Computed values

rhombohedral La₂GeBr₂ (R3̄m) by r2SCAN+rVV10 → mean electron effective mass 0.48 electron masses
orthorhombic Cs₂Te₂O₅ (Pbca) by DFT-r2SCAN → mean electron effective mass 0.67 electron masses
YGe2TaO8 (I-4m2) by DFT-r2SCAN → mean electron effective mass 2.20 electron masses
SrNbO2N (P4mm) by DFT-r2SCAN → mean electron effective mass 0.62 electron masses